DFT results

[LAK + Boltzmann transport] ideal flat Al-terminated Ru2Al3(101) surface in the Os2Al3-type phase, free of adsorbates, cut with its top layer 0.58 Å above the next (Al) layer, termination variant 1, primitive surface cell (remark: the same calculation in r2SCAN missed its lab check on pure metals): diffuseness 1 - p of electron scattering (share of drift momentum lost, 0 if specular) = 1.031, added resistivity times thickness per surface of a thick film (averaged over current directions) = 46.70 μΩ cm nm, added resistivity times thickness per surface of a thick film (current along [010]) = 5.53 μΩ cm nm, added resistivity times thickness per surface of a thick film (current along [10-1]) = 88.01 μΩ cm nm, diffuseness 1 - p of electron scattering (share of drift momentum lost, 0 if specular) (before relaxation) = 1.047, added resistivity times thickness per surface of a thick film (if it were fully diffuse) = 45.31 μΩ cm nm
[LAK ΔSCF on r2SCAN geometries] glassy InGaZnO4, O atom (neighbours Ga at 1.84 Å (which has 4 O), Ga at 1.84 Å (4 O), Zn at 2.03 Å (4 O); 3.77 Å from the defect) at an O vacancy (charge 0; the missing O was bonded to 1 In and 2 Ga; nearest metals Ga at 1.9 Å, In at 2.2 Å, Ga at 3.0 Å, In at 3.0 Å and Zn at 3.5 Å) (remark: not checked against measurements; a learned potential made the glass; includes a lasting rearrangement of the glass): core-level O 1s binding-energy shift (relative to its element's mean in the defect-free film) = 0.26 eV
[PBEsol ΔSCF on r2SCAN+rVV10 geometries] bare Ir(111), surface Ir atom (bonded to 9 Ir, and to Ti of the adsorbate; 0.1 Å above the adsorbate-free surface's top heavy atom; one of 3 alike) beside the adsorbed product of the step TiCl3* → TiCl2* + Cl* (earlier: TiCl4 dissociates at its bond to Cl), coverage 0.98 per nm² (remark: its lab check passed, but had no case like this; the product may have lower forms): core-level Ir 4f7/2 binding energy (from the Fermi level, calibrated to one measured line) = 60.48 eV, core-level Ir 4f7/2 binding-energy shift (relative to the substrate's own line) = -0.32 eV
[HSE06 + Boltzmann transport with a constant mean free path] rocksalt YAs (space group Fm-3m), r2SCAN structure (remark: the same calculation in r2SCAN missed its lab check; the mean Hall coefficient's sign depends on the scattering that is assumed): ordinary weak-field Hall coefficient at 295 K (negative if electron-like) = -23.2 ×10⁻¹⁰ m³/C
[HSE06] interstitial O near the interface of amorphous HfO2 on amorphous In3GaZn2O8, 5.8 Å into the amorphous In3GaZn2O8 from interface 2, bonded to 1 O at charge +2, bonded to 1 Ga + 2 In + 1 Zn at charge -2 (remark: one site in one model; the defect moves or rebonds away from this site; this method missed its lab check): isotropic O-17 hyperfine coupling of the atom with the most spin (charge state -1) = -60.7 MHz
[r2SCAN] glassy In2O3, O atom (bonded to 4 In; 3.69 Å from the defect) at an O vacancy holding two H (charge +2; as one H on metal and a hydroxyl; the missing O was bonded to 4 In; nearest metals In at 1.9 Å, In at 2.2 Å, In at 2.3 Å, In at 2.5 Å and In at 3.7 Å) (remark: not checked against measurements; a learned potential made the glass; without the cell's charged background, about 0.2 eV higher per unit of positive charge; with the core hole its sign may differ): initial-state O 1s binding-energy shift (relative to its element's mean in the defect-free film) = 0.41 eV, initial-state O 1s binding-energy shift (relative to the same atom without the defect) = 0.06 eV
[RPBE] TaSi2 (space group P6_222), off-center P on the Ta site (remark: not checked against measurements): formation energy relative to that of P's most stable site (extreme Ta-rich limit, where a native defect costs no energy) = 5.81 eV, formation energy relative to that of P's most stable site (extreme Si-rich limit, where a native defect costs no energy) = 0.18 eV, formation energy relative to that of P's most stable site (chemical potentials midway between their two extremes) = 2.99 eV
[r2SCAN + T-matrix and Boltzmann transport] α-Ga2O3, Fe_Ga, neutral, 5 unpaired electrons, 1e20 defects/cm³, 300 K, relaxation-time approximation (remark: this method missed its lab check; leaves out scattering by the defect's spin or reorientation): phonon frequency (below which 50% of the heat is carried) = 2.6 THz, phonon mean free path (below which 50% of the heat is carried) = 70 nm